{"compound": "ScGa2AlN4", "space_group": "Pmm2", "system": "+1% uniaxial strain along [100]", "method": "N12", "volume [Å³ per atom]": 11.6}
{"compound": "Mg5Ag", "space_group": "R32", "method": "PET-MAD-S 1.6 (machine-learned potential)", "volume [Å³ per atom]": 20.9}
{"compound": "Ga₃N₂As", "space_group": "No. 156", "method": "r2SCAN meta-GGA", "volume [Å³ per atom]": 14.7}
{"compound": "B2Al4P3As3", "space_group": "P3m1", "method": "DFT-LDA", "volume [Å³ per atom]": 18.2}
{"compound": "H₂InI₅", "space_group": "No. 1", "method": "r²SCAN+D4", "volume [Å³ per atom]": 36.9}
{"compound": "Cu2InAuSn2", "space_group": "P-4m2", "method": "mBEEF", "volume [Å³ per atom]": 19.7}
{"compound": "LuScTe₂BrCl", "space_group": "No. 25", "method": "r²SCAN+rVV10", "volume [Å³ per atom]": 31.2}
{"compound": "Ta₂TiSiC₄", "space_group": "No. 156", "method": "PET-OMAD-S (machine-learned potential)", "volume [Å³ per atom]": 12.8}